Relaxed structures from a DFT study of an O vacancy near the interface of SiO2 on the polar faces of 4H-SiC

They can include metastable forms and reference structures, such as a clean host or a free molecule. Learned potentials proposed many of the starting structures, and made any amorphous part.

A reaction's end (C91H11NO62Si120), relaxed in r2SCAN:
285
Lattice="11.0972 0 0 -0.4268 11.089 0 -0.8096 0.6209 25.9901" pbc="T T T"
C 4.077 4.636 0.501
C 4.959 1.633 0.63
C 3.183 7.631 0.62
C 7.979 1.053 0.723
C 1.902 2.388 0.749
C 0.989 5.312 0.716
C 6.175 6.865 0.703
C 8.294 9.034 0.695
C 2.334 10.571 0.747
C 10.867 0.12 0.754
C 10.03 3.063 0.775
C 7.048 3.898 0.771
C 9.202 6.078 0.802
C 0.199 8.297 0.794
C 5.32 9.819 0.776
Si 3.645 2.896 1.222
Si 2.768 5.858 1.164
Si 6.614 2.181 1.341
Si 5.753 5.133 1.294
Si 7.872 7.328 1.349
Si 4.892 8.09 1.328
Si 1.91 8.828 1.334
Si 7.049 10.329 1.26
Si 1.474 0.668 1.372
Si 0.622 3.588 1.372
Si 8.754 4.327 1.379
Si -0.209 6.593 1.429
Si 9.999 9.508 1.37
Si 4.051 11.048 1.354
Si 9.649 1.375 1.483
C 2.762 5.847 3.12
C 6.605 2.155 3.229
C 3.632 2.899 3.154
C 5.738 5.115 3.192
C 7.887 7.324 3.23
C 4.888 8.076 3.212
C 1.916 8.811 3.225
C 7.045 10.317 3.183
C 4.045 11.04 3.235
C 1.479 0.673 3.253
C 9.612 1.393 3.32
C 0.63 3.614 3.253
C 8.747 4.363 3.254
C -0.21 6.577 3.283
C 10.011 9.526 3.252
Si 5.319 3.389 3.839
Si 2.352 4.128 3.815
Si 4.458 6.344 3.821
Si 1.507 7.077 3.847
Si 6.601 8.576 3.832
Si 6.181 0.433 3.856
Si 3.195 1.181 3.852
Si 0.22 1.9 3.914
Si 8.309 2.637 3.884
Si 10.456 4.848 3.886
Si 7.448 5.598 3.851
Si 9.592 7.809 3.885
Si 3.616 9.311 3.861
Si 0.629 10.031 3.876
Si 8.736 10.756 3.892
C 5.316 3.382 5.741
C 2.348 4.127 5.73
C 7.446 5.598 5.744
C 4.458 6.345 5.727
C 1.498 7.076 5.745
C 6.594 8.568 5.733
C 6.174 0.419 5.751
C 3.188 1.175 5.757
C 0.205 1.9 5.79
C 8.301 2.634 5.766
C 10.448 4.852 5.767
C 9.589 7.81 5.768
C 3.611 9.306 5.757
C 0.626 10.032 5.772
C 8.728 10.758 5.775
Si 1.485 0.671 6.404
Si 9.583 1.398 6.386
Si 6.589 2.14 6.378
Si 3.616 2.894 6.388
Si 0.644 3.63 6.381
Si 8.732 4.363 6.372
Si 5.732 5.113 6.362
Si 2.766 5.846 6.383
Si -0.212 6.581 6.372
Si 7.868 7.33 6.363
Si 4.888 8.069 6.372
Si 1.911 8.801 6.391
Si 10.014 9.534 6.399
Si 7.018 10.28 6.395
Si 4.04 11.028 6.391
C 5.724 5.113 8.247
C -0.213 6.583 8.25
C 7.86 7.334 8.24
C 1.478 0.672 8.296
C 9.576 1.394 8.26
C 6.579 2.129 8.262
C 3.611 2.887 8.289
C 0.643 3.629 8.262
C 8.73 4.359 8.25
C 2.758 5.843 8.284
C 4.884 8.066 8.268
C 1.906 8.799 8.283
C 10.01 9.537 8.285
C 7.011 10.282 8.288
C 4.032 11.023 8.29
Si 6.99 3.86 8.842
Si 9.16 6.115 8.832
Si 7.872 0.92 8.92
Si 4.879 1.653 8.947
Si 1.907 2.401 8.934
Si 10.037 3.108 8.857
Si 4.03 4.608 8.926
Si 1.05 5.347 8.917
Si 6.159 6.833 8.894
Si 3.185 7.568 8.924
Si 0.196 8.303 8.909
Si 8.293 9.048 8.907
Si 5.304 9.786 8.928
Si 2.328 10.524 8.926
Si -0.666 11.268 8.915
C 10.044 3.096 10.719
C 6.977 3.849 10.694
C 9.154 6.119 10.681
C 7.87 0.923 10.831
C 1.898 2.406 10.845
C 4.028 4.605 10.836
C 1.043 5.34 10.829
C 6.154 6.831 10.793
C 3.182 7.567 10.832
C 0.187 8.295 10.801
C 8.286 9.046 10.802
C 5.297 9.786 10.836
C 2.317 10.524 10.818
C -0.675 11.275 10.808
C 4.87 1.649 10.88
Si 8.724 4.355 11.114
Si 1.463 0.673 11.433
Si 5.761 5.091 11.4
Si -0.265 6.56 11.409
Si 7.871 7.299 11.394
Si 1.888 8.798 11.44
Si 10.004 9.543 11.405
Si 7.008 10.281 11.448
Si 9.579 1.427 11.463
Si 6.597 2.164 11.46
Si 3.589 2.896 11.521
Si 0.594 3.619 11.473
Si 2.754 5.842 11.468
Si 4.887 8.062 11.477
Si 4.008 10.998 11.501
C 8.726 4.337 12.839
C 1.46 0.67 13.296
C 5.8 5.076 13.281
C -0.297 6.53 13.311
C 7.884 7.268 13.288
C 1.866 8.793 13.321
C 9.999 9.556 13.272
C 7.001 10.28 13.337
C 9.57 1.452 13.441
C 6.606 2.176 13.39
C 0.55 3.619 13.434
C 2.769 5.855 13.374
C 4.897 8.056 13.424
C 3.997 10.979 13.43
C 3.563 2.91 13.495
Si 7.621 5.436 13.811
Si 8.34 2.878 13.896
Si 10.181 4.791 13.87
Si 4.54 6.297 13.935
Si 1.406 7.068 13.919
Si 9.579 7.811 13.85
Si 0.596 10.036 13.91
Si 8.71 10.778 13.933
Si 6.149 0.431 13.978
Si 3.137 1.136 14.019
Si 0.208 1.864 14.023
Si 5.332 3.407 13.976
Si 6.643 8.523 13.967
Si 2.231 4.195 14.066
Si 3.539 9.217 14.079
C 8.702 4.407 15.164
H 1.249 7.137 15.367
O 9.517 7.944 15.478
O 6.014 0.469 15.591
O 5.494 3.613 15.607
O 4.784 6.165 15.562
O 6.966 8.555 15.598
O 0.628 10.181 15.56
O 8.709 10.523 15.564
O 2.905 0.993 15.658
O 0.395 1.632 15.689
O 1.97 4.501 15.68
O 3.31 8.97 15.711
Si 8.461 9.009 16.12
H 8.679 4.45 16.25
Si 1.473 0.499 16.286
Si 5.177 4.911 16.522
H 10.359 1.738 17.08
Si 2.392 5.16 17.11
O 2.462 6.773 17.119
Si 6.224 0.725 17.158
Si 3.074 8.278 17.187
O 7.399 1.823 17.313
O 3.867 4.572 17.408
O 6.283 5.273 17.637
O 8.758 8.956 17.675
O 6.194 10.37 17.783
O 4.875 1.316 17.856
O 9.968 1.515 17.937
O 4.549 8.216 17.852
O 1.076 11.404 17.9
O 2.043 9.073 18.176
O 1.477 4.643 18.342
Si 8.57 2.158 18.377
O 8.713 3.775 18.531
O 8.904 6.479 18.719
Si 5.618 9.121 18.658
Si 8.438 8.019 18.942
Si 1.318 10.247 19.078
Si 4.497 2.204 19.164
O 2.934 2.619 19.173
Si 5.859 5.006 19.222
O 6.838 8.178 19.166
O 5.486 3.441 19.349
Si 8.662 5.074 19.502
Si 1.85 3.712 19.63
H 4.781 5.874 19.646
O 8.133 1.431 19.759
O 4.848 9.809 19.869
O 7.18 5.205 20.139
O 9.338 8.624 20.125
O 0.488 3.014 20.164
O 2.398 10.629 20.279
O 4.756 1.287 20.462
Si -0.71 9.763 20.618
O 9.751 4.864 20.675
Si 3.972 10.828 20.716
H 3.417 7.337 20.831
O 2.436 4.598 20.889
O 9.44 11.014 21.122
Si 8.733 1.1 21.218
Si -0.546 3.592 21.288
N 4.287 7.407 21.347
O 9.515 2.44 21.714
O 1.067 6.651 21.734
H 4.389 6.539 21.858
O -0.032 9.059 21.942
H 4.164 8.135 22.04
O 7.429 0.786 22.168
Si 1.647 5.201 22.182
O 4.533 10.621 22.231
O 0.391 4.19 22.492
Si 0.256 7.667 22.702
Si 5.662 11.486 23.039
O 10.002 6.877 23.193
O 2.523 5.448 23.522
O 5.267 1.568 23.776
O 1.203 7.92 24.001
O 8.868 4.499 24.09
O 4.189 3.707 24.231
O 2.667 1.596 24.348
O 9.781 2.056 24.313
O 5.069 6.017 24.296
O 3.976 8.236 24.296
O 6.702 8.248 24.28
O 2.397 10.133 24.327
O 8.733 10.391 24.324
O 6.179 10.653 24.314
O 0.02 11.274 24.321
Si 9.624 5.927 24.449
Si 3.693 5.165 24.613
Si 4.134 2.198 24.724
Si 5.345 7.526 24.831
Si 2.463 8.581 24.764
Si 7.344 9.675 24.833
Si 1.521 11.344 24.894
Si 9.65 11.648 24.879
Si 8.817 3.154 25.034
O 7.459 2.169 25.313
O -0.067 5.696 25.27
O 8.579 6.796 25.345
H 1.009 3.018 25.643
H 6.265 4.504 25.667
H -0.633 8.87 25.689
H 4.476 10.449 25.674

A reaction's end (C91H11NO62Si120), relaxed in r2SCAN:
285
Lattice="11.0972 0 0 -0.4268 11.089 0 -0.8096 0.6209 25.9901" pbc="T T T"
C 4.085 4.634 0.499
C 4.963 1.63 0.63
C 3.191 7.632 0.613
C 10.872 0.119 0.75
C 7.985 1.051 0.719
C 1.908 2.387 0.746
C 0.994 5.311 0.712
C 6.177 6.867 0.69
C 8.297 9.034 0.688
C 2.339 10.57 0.745
C 10.035 3.061 0.771
C 7.054 3.896 0.769
C 9.206 6.077 0.8
C 0.204 8.296 0.791
C 5.325 9.819 0.773
Si 3.651 2.895 1.218
Si 2.776 5.858 1.157
Si 6.619 2.18 1.338
Si 5.759 5.134 1.288
Si 7.873 7.328 1.34
Si 4.897 8.089 1.323
Si 1.916 8.826 1.329
Si 7.054 10.328 1.256
Si 1.479 0.667 1.368
Si 0.627 3.587 1.368
Si 8.759 4.326 1.376
Si -0.204 6.592 1.425
Si 10.003 9.507 1.364
Si 4.056 11.046 1.352
Si 9.655 1.373 1.479
C 2.766 5.846 3.115
C 6.61 2.154 3.226
C 3.636 2.898 3.151
C 0.634 3.614 3.249
C 5.743 5.115 3.188
C 7.89 7.323 3.224
C 4.892 8.075 3.208
C 1.92 8.809 3.221
C 10.014 9.525 3.248
C 7.049 10.316 3.18
C 4.05 11.039 3.232
C 1.483 0.672 3.25
C 9.617 1.393 3.317
C 8.751 4.361 3.252
C -0.207 6.576 3.279
Si 3.198 1.18 3.848
Si 5.324 3.389 3.834
Si 2.356 4.128 3.81
Si 7.452 5.598 3.846
Si 4.462 6.344 3.816
Si 1.511 7.075 3.842
Si 6.605 8.575 3.827
Si 6.185 0.432 3.852
Si 0.224 1.899 3.91
Si 8.313 2.636 3.88
Si 10.459 4.847 3.882
Si 9.595 7.808 3.879
Si 3.62 9.31 3.857
Si 0.632 10.03 3.871
Si 8.74 10.755 3.888
C 6.177 0.418 5.748
C 5.32 3.381 5.738
C 2.351 4.126 5.727
C 7.45 5.597 5.74
C 4.461 6.344 5.723
C 1.502 7.075 5.742
C 6.598 8.567 5.73
C 3.192 1.174 5.754
C 0.208 1.899 5.787
C 8.305 2.633 5.763
C 10.451 4.85 5.764
C 9.592 7.809 5.764
C 3.615 9.305 5.754
C 0.629 10.031 5.768
C 8.732 10.757 5.771
Si 1.488 0.67 6.4
Si 9.586 1.397 6.382
Si 6.592 2.139 6.374
Si 3.619 2.893 6.383
Si 0.647 3.629 6.378
Si 8.735 4.362 6.369
Si 5.736 5.111 6.358
Si 2.769 5.844 6.378
Si -0.209 6.579 6.368
Si 7.871 7.328 6.359
Si 4.891 8.068 6.367
Si 1.914 8.8 6.386
Si 10.017 9.533 6.394
Si 7.021 10.279 6.391
Si 4.043 11.028 6.387
C 8.732 4.358 8.248
C 5.727 5.111 8.244
C -0.211 6.582 8.246
C 7.863 7.333 8.237
C 1.48 0.671 8.292
C 9.578 1.392 8.257
C 6.582 2.128 8.26
C 3.614 2.886 8.287
C 0.646 3.628 8.259
C 2.76 5.841 8.28
C 4.887 8.065 8.265
C 1.908 8.798 8.279
C 10.012 9.536 8.281
C 7.014 10.281 8.285
C 4.035 11.022 8.287
Si 6.992 3.859 8.841
Si 9.162 6.114 8.829
Si 7.874 0.919 8.917
Si 4.882 1.653 8.944
Si 1.91 2.401 8.93
Si 10.039 3.107 8.853
Si 4.033 4.607 8.923
Si 1.053 5.346 8.914
Si 6.163 6.831 8.89
Si 3.187 7.566 8.918
Si 0.198 8.301 8.903
Si 8.295 9.047 8.903
Si 5.307 9.785 8.924
Si 2.331 10.524 8.92
Si -0.664 11.267 8.911
C 10.045 3.095 10.717
C 6.978 3.848 10.694
C 9.156 6.118 10.68
C 7.871 0.923 10.829
C 1.901 2.406 10.842
C 4.03 4.604 10.836
C 1.045 5.34 10.827
C 6.157 6.828 10.79
C 3.184 7.566 10.826
C 0.187 8.294 10.795
C 8.287 9.045 10.799
C 5.299 9.784 10.832
C 2.32 10.523 10.812
C -0.674 11.273 10.805
C 4.873 1.649 10.878
Si 8.726 4.353 11.113
Si 1.465 0.672 11.428
Si 5.763 5.09 11.4
Si -0.264 6.559 11.405
Si 7.873 7.298 11.393
Si 1.888 8.798 11.429
Si 10.004 9.541 11.401
Si 7.01 10.28 11.445
Si 9.579 1.425 11.459
Si 6.598 2.163 11.461
Si 3.591 2.895 11.521
Si 0.596 3.618 11.469
Si 2.757 5.841 11.464
Si 4.89 8.059 11.47
Si 4.011 10.999 11.496
C 8.727 4.336 12.838
C 1.461 0.668 13.289
C 5.802 5.076 13.284
C -0.296 6.53 13.309
C 7.885 7.267 13.289
C 1.864 8.793 13.306
C 9.999 9.553 13.27
C 7.003 10.278 13.334
C 9.57 1.449 13.438
C 6.606 2.174 13.398
C 0.551 3.618 13.428
C 2.771 5.855 13.372
C 4.9 8.051 13.414
C 4.001 10.981 13.426
C 3.565 2.909 13.501
Si 7.623 5.435 13.811
Si 8.343 2.876 13.895
Si 10.183 4.789 13.866
Si 4.542 6.295 13.938
Si 1.409 7.07 13.909
Si 9.58 7.81 13.853
Si 0.596 10.035 13.902
Si 8.712 10.775 13.933
Si 6.153 0.426 13.983
Si 3.134 1.132 14.021
Si 0.208 1.863 14.015
Si 5.334 3.408 13.984
Si 6.641 8.524 13.962
Si 3.541 9.216 14.049
Si 2.23 4.195 14.061
C 8.707 4.405 15.164
H 1.249 7.147 15.357
O 9.513 7.94 15.486
O 6.04 0.436 15.602
O 5.505 3.624 15.618
O 4.781 6.159 15.57
O 6.955 8.56 15.596
O 0.62 10.175 15.552
O 8.709 10.517 15.565
O 2.893 0.98 15.656
O 0.389 1.632 15.677
O 1.96 4.508 15.674
O 3.308 8.96 15.668
Si 8.451 9.004 16.121
Si 1.456 0.494 16.287
H 8.685 4.447 16.251
Si 5.167 4.91 16.543
H 10.349 1.795 17.051
Si 2.379 5.158 17.106
O 2.441 6.78 17.121
Si 3.074 8.29 17.143
Si 6.18 0.771 17.163
O 7.39 1.828 17.328
O 3.848 4.567 17.415
O 4.832 1.467 17.748
O 6.232 5.266 17.702
O 8.705 8.955 17.683
O 4.557 8.188 17.777
O 9.97 1.59 17.919
O 6.045 10.445 17.909
O 1.024 11.41 17.898
O 2.111 9.168 18.107
O 1.468 4.622 18.333
H 0.246 7.296 18.281
Si 8.562 2.179 18.386
O 8.659 3.801 18.569
Si 5.534 9.106 18.672
O 8.83 6.514 18.784
Si 8.363 8.063 18.979
Si 4.454 2.2 19.145
Si 1.268 10.233 19.073
O 2.884 2.578 19.224
O 6.759 8.171 19.164
Si 5.794 5.02 19.288
N 0.42 7.429 19.27
H 1.388 7.191 19.426
O 5.373 3.473 19.455
Si 8.599 5.093 19.544
Si 1.816 3.703 19.641
H 4.751 5.94 19.732
O 8.155 1.425 19.758
H -0.121 6.732 19.761
O 4.696 9.554 19.959
O 0.435 3.042 20.17
O 7.124 5.205 20.198
O 9.153 8.754 20.182
O 4.81 1.145 20.304
O 2.34 10.615 20.291
Si -0.735 9.772 20.602
O 9.726 4.91 20.691
Si 3.925 10.744 20.707
O 2.405 4.6 20.889
Si 8.741 1.113 21.229
O 9.488 11.074 21.163
Si -0.581 3.623 21.306
O 9.46 2.492 21.726
O 1.099 6.66 21.792
O -0.069 9.045 21.925
O 7.422 0.785 22.158
Si 1.649 5.196 22.206
O 4.513 10.642 22.22
O 0.372 4.205 22.505
Si 0.246 7.683 22.715
Si 5.656 11.484 23.027
O 9.997 6.873 23.189
O 2.535 5.435 23.534
O 5.27 1.566 23.773
O 1.174 7.956 24.022
O 8.871 4.496 24.087
O 4.207 3.702 24.234
O 2.668 1.601 24.348
O 9.792 2.054 24.309
O 5.092 6.006 24.297
O 3.963 8.201 24.257
O 6.704 8.248 24.27
O 2.423 10.141 24.332
O 8.733 10.392 24.32
O 6.175 10.647 24.3
O 0.029 11.264 24.321
Si 9.625 5.924 24.447
Si 3.716 5.162 24.613
Si 4.138 2.195 24.724
Si 5.342 7.524 24.811
Si 2.47 8.583 24.755
Si 7.343 9.676 24.823
Si 1.529 11.343 24.892
Si 9.657 11.644 24.874
Si 8.824 3.149 25.03
O 7.468 2.163 25.31
O -0.064 5.695 25.266
O 8.58 6.793 25.342
H 1.015 3.017 25.641
H 6.273 4.504 25.664
H -0.627 8.868 25.686
H 4.481 10.45 25.671

A reaction's end (C91H11NO62Si120), relaxed in r2SCAN:
285
Lattice="11.0972 0 0 -0.4268 11.089 0 -0.8096 0.6209 25.9901" pbc="T T T"
C 4.036 4.642 0.505
C 3.15 7.636 0.627
C 7.933 1.05 0.731
C 4.891 1.651 0.668
C 0.95 5.308 0.724
C 6.133 6.868 0.7
C 8.243 9.034 0.699
C 10.828 0.119 0.768
C 1.859 2.39 0.767
C 9.989 3.057 0.779
C 7.008 3.895 0.775
C 9.16 6.071 0.814
C 0.16 8.294 0.802
C 5.282 9.827 0.775
C 2.29 10.564 0.764
Si 3.595 2.911 1.249
Si 2.733 5.862 1.167
Si 6.569 2.182 1.346
Si 5.715 5.135 1.292
Si 7.83 7.327 1.348
Si 4.858 8.094 1.329
Si 1.872 8.823 1.344
Si 7.01 10.328 1.268
Si 1.435 0.668 1.384
Si 0.58 3.586 1.381
Si 8.714 4.322 1.387
Si -0.247 6.59 1.432
Si 9.957 9.503 1.371
Si 4.008 11.048 1.363
Si 9.609 1.371 1.491
C 2.736 5.847 3.123
C 6.578 2.154 3.234
C 3.602 2.904 3.17
C 5.714 5.113 3.193
C 7.862 7.321 3.231
C 4.865 8.076 3.214
C 1.89 8.807 3.232
C 7.019 10.316 3.189
C 4.019 11.038 3.241
C 1.453 0.671 3.262
C 9.586 1.391 3.327
C 0.602 3.613 3.26
C 8.72 4.357 3.26
C -0.235 6.573 3.285
C 9.985 9.523 3.255
Si 5.296 3.389 3.842
Si 2.325 4.13 3.822
Si 4.436 6.344 3.82
Si 1.484 7.074 3.849
Si 6.58 8.573 3.832
Si 6.157 0.431 3.858
Si 3.17 1.181 3.857
Si 0.196 1.898 3.918
Si 8.284 2.634 3.888
Si 10.431 4.846 3.889
Si 7.425 5.596 3.851
Si 9.569 7.806 3.884
Si 3.593 9.308 3.863
Si 0.605 10.028 3.878
Si 8.713 10.753 3.894
C 5.307 3.379 5.742
C 2.336 4.125 5.733
C 7.438 5.594 5.744
C 4.449 6.341 5.725
C 1.489 7.072 5.745
C 6.587 8.564 5.732
C 6.165 0.416 5.751
C 3.178 1.172 5.759
C 0.195 1.897 5.794
C 8.292 2.63 5.769
C 10.438 4.848 5.769
C 9.582 7.806 5.767
C 3.603 9.303 5.757
C 0.617 10.029 5.772
C 8.72 10.755 5.776
Si 1.477 0.668 6.403
Si 9.575 1.394 6.387
Si 6.582 2.136 6.377
Si 3.608 2.892 6.386
Si 0.635 3.628 6.382
Si 8.725 4.359 6.373
Si 5.726 5.108 6.358
Si 2.759 5.842 6.38
Si -0.219 6.576 6.37
Si 7.864 7.326 6.359
Si 4.883 8.065 6.366
Si 1.904 8.797 6.386
Si 10.007 9.531 6.397
Si 7.013 10.277 6.392
Si 4.033 11.025 6.388
C 5.731 5.105 8.241
C -0.206 6.578 8.246
C 7.871 7.329 8.234
C 1.483 0.668 8.293
C 9.582 1.389 8.26
C 6.586 2.124 8.26
C 3.616 2.883 8.286
C 0.649 3.625 8.262
C 8.737 4.354 8.251
C 2.764 5.837 8.278
C 4.894 8.06 8.26
C 1.912 8.795 8.276
C 10.016 9.533 8.282
C 7.021 10.278 8.283
C 4.039 11.02 8.284
Si 7.001 3.854 8.84
Si 9.171 6.11 8.829
Si 7.88 0.915 8.917
Si 4.888 1.651 8.939
Si 1.915 2.398 8.93
Si 10.046 3.103 8.857
Si 4.04 4.604 8.919
Si 1.059 5.342 8.914
Si 6.175 6.824 8.879
Si 3.195 7.561 8.908
Si 0.203 8.297 8.9
Si 8.303 9.042 8.902
Si 5.316 9.783 8.915
Si 2.338 10.521 8.914
Si -0.658 11.263 8.912
C 10.067 3.088 10.72
C 7.003 3.841 10.692
C 9.181 6.111 10.68
C 7.892 0.918 10.828
C 1.92 2.402 10.841
C 4.052 4.6 10.829
C 1.066 5.335 10.828
C 6.19 6.814 10.768
C 3.21 7.559 10.808
C 0.206 8.288 10.79
C 8.308 9.039 10.798
C 5.325 9.781 10.816
C 2.342 10.521 10.802
C -0.655 11.267 10.806
C 4.893 1.65 10.869
Si 8.749 4.348 11.113
Si 1.487 0.667 11.421
Si 5.789 5.083 11.389
Si -0.24 6.555 11.408
Si 7.9 7.29 11.388
Si 4.931 8.044 11.429
Si 1.913 8.79 11.406
Si 10.027 9.533 11.401
Si 7.034 10.275 11.442
Si 9.601 1.418 11.462
Si 6.621 2.158 11.457
Si 3.612 2.893 11.515
Si 0.619 3.614 11.474
Si 2.781 5.839 11.455
Si 4.04 10.999 11.474
C 8.763 4.33 12.839
C 1.495 0.661 13.282
C 5.837 5.066 13.27
C -0.256 6.526 13.317
C 7.927 7.258 13.286
C 4.969 8.03 13.337
C 1.911 8.786 13.274
C 10.037 9.544 13.272
C 7.042 10.274 13.332
C 9.603 1.442 13.443
C 6.639 2.169 13.391
C 0.586 3.613 13.442
C 2.809 5.854 13.36
C 4.048 10.98 13.396
C 3.596 2.907 13.495
Si 7.656 5.429 13.807
Si 8.375 2.87 13.895
Si 10.216 4.784 13.873
Si 4.583 6.293 13.907
Si 1.455 7.072 13.904
Si 9.618 7.803 13.861
Si 6.688 8.516 13.948
Si 3.623 9.195 13.937
Si 0.646 10.02 13.88
Si 8.75 10.766 13.94
Si 6.194 0.423 13.98
Si 3.175 1.124 13.998
Si 0.244 1.852 14.019
Si 5.366 3.403 13.973
Si 2.266 4.202 14.068
C 8.733 4.399 15.165
H 1.318 7.17 15.354
O 4.822 6.161 15.544
O 9.549 7.933 15.496
O 3.549 8.813 15.514
O 0.7 10.137 15.531
O 6.091 0.447 15.6
O 2.948 0.97 15.632
O 5.532 3.621 15.605
O 6.997 8.556 15.586
O 8.751 10.505 15.573
O 0.428 1.596 15.682
O 2.008 4.561 15.679
Si 8.487 8.994 16.139
Si 1.518 0.467 16.252
H 8.709 4.439 16.251
Si 5.213 4.914 16.525
Si 3.422 8.226 17.005
H 10.368 1.739 17.132
Si 2.435 5.221 17.111
O 2.545 6.852 17.15
Si 6.217 0.775 17.168
O 7.434 1.822 17.369
O 3.895 4.599 17.41
O 4.866 1.5 17.72
O 6.297 5.25 17.67
O 4.867 8.027 17.689
O 8.757 8.953 17.707
O 2.835 9.479 17.815
O 6.08 10.441 17.909
O 1.104 11.33 17.857
O 9.994 1.558 18.006
O 1.509 4.704 18.336
H 0.054 8.555 18.288
Si 8.589 2.189 18.443
O 8.723 3.815 18.58
Si 5.637 9.069 18.662
O 8.976 6.556 18.829
Si 1.704 10.098 18.779
Si 8.438 8.079 19.032
Si 4.495 2.228 19.125
N 0.557 8.888 19.101
O 2.937 2.659 19.238
O 6.846 8.163 19.22
Si 5.857 5.027 19.26
O 5.449 3.474 19.449
Si 8.675 5.123 19.548
Si 1.853 3.781 19.645
H 0.889 8.094 19.635
H 4.802 5.935 19.696
O 8.145 1.475 19.831
O 4.766 9.504 19.94
O 4.835 1.123 20.242
O 0.487 3.092 20.178
O 7.184 5.249 20.16
O 2.412 10.542 20.193
O 9.105 8.784 20.294
H -0.329 10.899 20.337
O 9.745 4.911 20.731
Si 3.982 10.716 20.651
O 2.406 4.72 20.878
Si 9.937 9.943 21.054
Si -0.542 3.638 21.321
Si 8.509 1.26 21.39
O 9.522 2.487 21.75
O 8.796 10.932 21.696
O 1.01 6.768 21.76
O 7.122 1.246 22.241
Si 1.622 5.309 22.179
O -0.29 9.118 22.165
O 4.487 10.667 22.193
O 0.402 4.258 22.509
Si 0.148 7.703 22.781
Si 5.529 11.564 23.073
O 9.937 6.826 23.213
O 2.514 5.56 23.506
O 5.082 1.486 23.936
O 8.821 4.466 24.093
O 1.118 7.946 24.063
O 4.066 3.708 24.22
O 6.184 10.663 24.228
O 9.725 2.024 24.32
O 5.055 5.997 24.314
O 3.915 8.2 24.27
O 6.653 8.247 24.285
O 2.375 10.148 24.341
O -0.033 11.23 24.335
O 2.517 1.636 24.406
O 8.712 10.346 24.387
Si 9.571 5.887 24.471
Si 3.65 5.191 24.607
Si 3.98 2.229 24.794
Si 5.295 7.52 24.823
Si 2.423 8.587 24.771
Si 7.292 9.674 24.829
Si 1.459 11.331 24.914
Si 9.607 11.624 24.899
Si 8.768 3.128 25.042
O 7.405 2.159 25.322
O -0.111 5.673 25.283
O 8.524 6.764 25.356
H 0.974 3.022 25.662
H 6.232 4.502 25.671
H -0.665 8.868 25.697
H 4.444 10.465 25.672
